Calculated properties

Y<sub>2</sub>Ga<sub>3</sub>ScN<sub>6</sub> [C2] | AM05 (remark: doubtful: it includes the strain energy of another functional's geometry) | energy of mixing from Y5ScN6 and Ga5ScN6 in the C2/m structure: 87.60 meV/atom
YGa<sub>4</sub>ScN<sub>6</sub> [C2/m] | r2SCAN meta-GGA (remark: doubtful: the cell and its end members may not have kept one structure) | energy of mixing from Y5ScN6 and Ga5ScN6 in the C2/m structure: 70.48 meV/atom